Computed values

- rhombohedral BiLi2SbO6 (space group R3): DFT (PBEsol) (remark: doubtful) hole effective mass m_h* harmonically averaged over directions 3.314 m₀
- trigonal SnMg2SrH8 (space group P-3m1): DFT (PBE) hole effective mass m_h* harmonically averaged over directions 0.683 m₀
- monoclinic GeSiO4 (space group Pc), +3% equibiaxial strain in (001): DFT-LDA hole effective mass m_h* harmonically averaged over directions 3.485 m₀, strain-induced change in total energy 3.417 meV atom⁻¹, mean in-plane stress (negative in compression) 1.555 GPa
- GeSi2O6 (space group C222): r2SCAN meta-GGA (remark: doubtful) hole effective mass m_h* harmonically averaged over directions 3.084 m₀
- tetragonal TiSnPb2O6 (space group P4/mmm): DFT (PBE) (remark: doubtful) hole effective mass m_h* harmonically averaged over directions 1.566 m₀
- Mo4SSe7 (space group Cm), at 4 GPa: PBE+D3(BJ) hole effective mass m_h* harmonically averaged over directions 0.785 m₀
- cubic SnZrBa2O6 (space group Fm-3m), ε_[111] = +1.5%, uniaxial: RPBE (remark: doubtful) hole effective mass m_h* harmonically averaged over directions 1.202 m₀
- trigonal AlInScN3 (space group P3m1), +1.8% shear, axes [1-100] and [0001]: DFT (PBE) hole effective mass m_h* harmonically averaged over directions 0.606 m₀, strain-induced change in total energy 1.226 meV atom⁻¹, stress in shear 1.985 GPa
- trigonal Zn6S3SeTe2 (space group P3m1), -0.8% equibiaxial strain in (0001): DFT (PBEsol) (remark: doubtful: the gap is so narrow that the bands may be inverted) hole effective mass m_h* harmonically averaged over directions 0.281 m₀
- rhombohedral BiNbLi2O6 (space group R3): DFT (PBEsol) (remark: doubtful) hole effective mass m_h* harmonically averaged over directions 2.072 m₀
- monoclinic Ge3Sn2SiN8 (space group Pm), ε_[100] = +2%, uniaxial: DFT (PBEsol) (remark: doubtful) hole effective mass m_h* harmonically averaged over directions 1.820 m₀
- orthorhombic TiZrPb2O6 (space group Pmm2), -1% equibiaxial strain in (001): SCAN (remark: doubtful) hole effective mass m_h* harmonically averaged over directions 0.530 m₀